DFT results

Within r²SCAN, the Si(001) surface with 2 added Cl and 2 added Ge (configuration 318636) is found to have an energy relative to the starting structure of -1.53 eV.